DFT results

According to r2SCAN, beta-Mo3Gd2O12 (P-421m) has a G of 31 GPa and a Young's modulus (Y) of 79 GPa.